Computed values

- TlMgScTe₃ (P2₁/m, monoclinic): r²SCAN+rVV10 zz component of the Sc electric-field-gradient tensor in its principal axis system 0.82 ×10²¹ V/m², EFG asymmetry (Sc) 0.15, abs(CQ) for Sc 4.34 MHz, highest nuclear quadrupole resonance frequency of scandium 0.928 MHz
- simple cubic polonium: r²SCAN+rVV10 Fermi-level density of states 0.56 per eV per atom
- Sc₂TaIr₅B₂ (P4/mbm, tetragonal): DFT-r2SCAN intensity reflection coefficient at 450 nm 51 %, intensity reflection coefficient at 550 nm 52 %, intensity reflection coefficient at 633 nm 52 %, intensity reflection coefficient at 650 nm 51 %
- Ca₂ScPt₃Si₄ (P4̄m2, tetragonal): DFT-r2SCAN shear modulus 39.9 GPa, Young's modulus 108 GPa, Poisson ratio 0.35, volumetric mass density 7.45 g/cm3, inverse volume compressibility 117 GPa, universal anisotropy 0.16
- Ba2FeF6 (Cmce): r²SCAN+U Fe local moment 3.44 Bohr magnetons; vs measured: Ba2FeF6 (I4/mmm): ordered moment 3.46 μB (for Fe, 4.2 K)
- AgBi₂CuO₂S₂ (P4̄m2, tetragonal): DFT-r2SCAN formation energy from the elements -0.70 eV atom⁻¹
- WNi₈Pt₃ (Pm, monoclinic): DFT-r2SCAN V/N 12.4 A^3/atom
- RbH₂I (Pmmn, orthorhombic): r²SCAN+rVV10 me* 1.00 m_e
- Tl₂ZnSnSe₄ (I4̄2m, tetragonal): r²SCAN+rVV10 shifted to the HSE06 gap zero-frequency electronic refractive index 2.98, electronic contribution to the dielectric constant 8.91, refractive index n (λ = 589 nm) 3.59, zero-frequency electronic birefringence Δn(0) 0.168, birefringence at 589 nm 0.016, photon energy at which the direct absorption coefficient reaches 1 μm⁻¹ 2.06 eV
- AgBi₂InSe₅ (Cmc2₁, orthorhombic): DFT-HSE06 calculated min. direct gap 1.39 eV, bandgap calculated with spin–orbit coupling (SOC) 1.05 eV, calculated minimum direct band gap with spin-orbit coupling 1.05 eV
- LuY₃S₄ (C2/m, monoclinic): DFT-r2SCAN absorption cross section per unit volume of a small sphere in water from 400 to 700 nm 69 μm²/μm³, absorption cross section per unit volume of a small sphere in water from 700 to 1350 nm 2.0 μm²/μm³
- BaPb₃Cl₈ (I4/mmm, tetragonal): r²SCAN+rVV10 calculated minimum direct band gap with spin-orbit coupling 3.57 eV